Computed values

Compound, Symmetry, Method, Remark, Result
TiFe2Pb, "Fm-3m, No. 225", PET-OMat-S (machine-learned potential), without LO-TO splitting, highest Γ-point phonon frequency 228 cm-1
CaOBr, "C2/m, No. 12", r²SCAN, -, E_f -2.27 eV/atom